At the ωB97M-V/SMD//B3LYP-D4 level, the aqueous cleavage of the Si-N bond of Si(CH3)(NH2)2-NHSiH3 (a cluster model of SiCN) by two HF (3 further explicit waters, etchant at 1 mol/L, its parts already together, associative path) (remark: this method missed its lab check; the change with temperature is unreliable; probably overstates the barrier, as another protonated group would leave first; ωB97M-V's Si-N barriers are far below those from measured etch rates) shows a ΔG‡ at 80 °C (maximum rise in G from the reactants or any prior minimum) of 43.0 kJ mol⁻¹ and a common logarithm of the transition-state theory (TST) rate per bond per second with 1 molar pre-associated etchant at 80 °C of 6.5.

At the hybrid DFT (HSE06) level, a complex of substitutional tungsten on the hafnium site and a vacancy on the hafnium sublattice (WHf–VHf) in monoclinic hafnium oxide (No. 14) (charge -1, spin 1/2, about C1 symmetry, nucleus: O with 4 Hf at 2.12 to 2.25 Å, 2.74 Å from the atom with the most spin) (remark: this charge is never the stable one) shows a N$_p$↑ − N$_p$↓ in the atom's PAW sphere of 0.014 electrons.

At the binary-encounter-Bethe (BEB) theory on Hartree-Fock orbitals with an ωB97M-V threshold level, gaseous W(O)Et4 (name: tetraethyloxotungsten) (remark: not checked against measurements) shows an electron-impact ionization rate constant (Maxwellian EEDF, T$_e$ = 2 eV) of 5.8e-16 m³/s, an electron-impact ionization rate constant (Maxwellian EEDF, T$_e$ = 3 eV) of 4.7e-15 m³/s, an electron-impact ionization rate constant (Maxwellian EEDF, T$_e$ = 5 eV) of 3.3e-14 m³/s and an electron-impact ionization rate constant (Maxwellian EEDF, T$_e$ = 10 eV) of 1.8e-13 m³/s.

At the LAK on r2SCAN geometries level, a Ga atom (bonded to 4 O; 2.99 Å from the defect) at an O vacancy with one H 2.3 Å away (charge -1; as H on metal; the missing O was bonded to 3 Ga; the metals nearest to the vacant site are Ga at 1.0 Å, Ga at 1.7 Å, Ga at 3.0 Å, Ga at 3.5 Å and Ga at 3.6 Å) in Ga$_2$O$_3$ (amorphous) (remark: such values missed their lab check; a learned potential made the glass; metals trap two of the electrons; includes a lasting rearrangement of the glass) shows a C_Q(⁷¹Ga) of 11.6 MHz.